1. Rb3K4O2I3 (Immm): HSE computed lowest direct bandgap 2.09 eV, computed fundamental gap including spin–orbit effects 2.08 eV, computed minimum vertical band gap in the presence of SOC 2.08 eV
2. triclinic C$_{16}$H$_{22}$N$_2$O$_{20}$P$_4$Zn$_3$ (P$\bar{1}$): HSE computed lowest direct bandgap 4.31 eV, computed fundamental gap including spin–orbit effects 4.31 eV